Formula & Symmetry & System & Theory & Remark & Result \\
\hline
cubic BN & - & substitutional Ti impurity at the B site, in its lowest form at each charge & r2SCAN meta-GGA & not checked against measurements & relaxation volume of the defect with charge -1, electron chemical potential at the VBM 13.4 Å^3; trace of the relaxation volume tensor for q = -1, E$_F$ at the CBM 12.8 Å^3; linear strain dependence of the formation energy under in-plane biaxial tension on (001), defect charge -1, Fermi level pinned at the valence band edge -514 meV/%; dE_f/dε (uniaxial stress ∥ [110], tensile ε > 0, q = -1, E$_F$ = E$_{VBM}$) -259 meV/% \\
amorphous In-Ga-O with In:Ga = 1:1 & - & Ga atom (bonded to 4 O; to 5 O without the defect; 2.31 Å from the defect) at an O vacancy (charge +2; the missing O was bonded to 3 In and 1 Ga; nearest metals In at 2.0 Å, In at 2.1 Å, Ga at 2.3 Å, In at 2.5 Å and Ga at 3.3 Å) & r2SCAN meta-GGA & such values missed their lab check; a learned potential made the glass & NQCC C_Q for Ga-71 31.1 MHz; EFG asymmetry parameter η 0.47 \\
reaction Rh(hfac)(CO)2(g) + 5/2 H2(g) + 5 O2(g) → Rh(s) + 7 CO2(g) + 6 HF(g) & - & hfac: hexafluoroacetylacetonate & ωB97M(2) with measured sublimation enthalpies & the same calculation in ωB97M-V missed its lab check & ΔH$_{rxn}$(298 K) -25.51 eV \\
near-interface V_N–O defect in the SiO$_2$/GaN(1$\bar{1}$00) stack & - & 0.5 Å into the GaN from interface 1 & TASK & one site in one model; a metastable level in HSE06; the same calculation in HSE06 missed its lab check & E(+1/0) − E$_V$, with E$_V$ of GaN 2.81 eV; E(0/-1) − E$_V$, with E$_V$ of GaN 2.23 eV \\
β-Ga$_2$O$_3$ & C2/m, #12 & complex of an O vacancy defect and a substitutional N impurity at the O site, on the O site with 4 Ga neighbours at a mean 2.01 Å and the O site with 3 Ga neighbours at a mean 1.87 Å, net spin 1 μB at charge 0 and 0 μB at charge -1, in a metastable form at charge 0 & DD-r2SCAN & one charge is never the lowest (negative U); the host also self-traps holes; from an extrapolated curve; such barriers missed their lab check, and real ones can be far lower & classical activation energy for hole capture at charge -1, from the CC diagram 0.93 eV \\
β-Si$_3$N$_4$(0001) with a mixed termination of 6.0 NH$_2$ nm⁻² and 6.0 NH nm⁻² & - & etch step (*N)2(*NH)Si(SH) + HF(g) + H2O(g) → (*N)2(*NH)SiF + H2O(g) + H2S(g) (HF replacing SH, with H2O as the proton's relay), 1.50 nm² cell & HSE06-D3(BJ)//r2SCAN+rVV10 & r2SCAN+rVV10 missed its lab check on barriers; a barrierless path may exist; a higher saddle may lie on the way & barrier height ΔE‡ above the adsorbed pre-reaction complex 2.09 eV \\
4H-SiC & P63mc & O on C's site next to S on C's site, 4H polytype, charge 0, C1 symmetry & r2SCAN meta-GGA & the structure may be metastable in r2SCAN & average distance between the defect O atom and 2 neighboring Si atoms 1.650 Å; net μ$_{spin}$ 0 μ_B \\
Si$_2$H$_6$ adsorption on the pristine TiN(111) slab with Ti termination & - & coverage 1.08 per nm², reacted: split into Si2H3 (on Ti) and 3 × H (on Ti), 3 Si-H bonds opened & rev-vdW-DF2 & the same calculation in r2SCAN+rVV10 missed its lab check; other products may be lower & reactive adsorption energy from the gas (negative if exothermic) -7.36 eV \\